DFT results

compound; symmetry; case; functional; remark; result
ordered Cs0.25Na0.25K0.5I; P2/m; -; HSE06; -; average nearest-neighbor distance at the 6-coordinate Na site 3.482 Å
LaInSeS; Pm; on the lattice of LaAlSeS; HSE06; without LO-TO splitting; top zone-centre optical mode 233 cm^-1
ordered AgAl0.5In0.5O2; C2/m; -; LDA; -; calculated bandgap energy 1.0 eV
MgSc3Ag2; P4/mmm; -; r2SCAN+SOC; -; formation energy per atom -0.2 eV per atom
MgHfZn; P4/nmm; -; N12; -; "N(E) within ~0.2 eV of E_F 0.589 states/eV per atom; isotropic shear modulus μ (Hill approximation) 41.91 GPa; isotropic Young's modulus in the Voigt–Reuss–Hill (VRH) scheme 106.0 GPa; C11 117.8 GPa; C12 37.15 GPa; C13 67.56 GPa"
barium hexafluorohafnate; R-3m; -; LDA; -; wavenumber of the lowest-lying optical phonon at the Brillouin zone centre (negative if imaginary) -72.98 cm^-1
K2GeH6; Fm-3m; -; MACE-MPA-0 (machine-learned potential); -; formation energy per atom -0.1 eV per atom
La2AuAl7; P4mm; -; r2SCAN+rVV10; doubtful: the average over energy may be far from the value at the Fermi level itself, and can even change the other way; N(E) within ~0.2 eV of E_F 0.355 states/eV per atom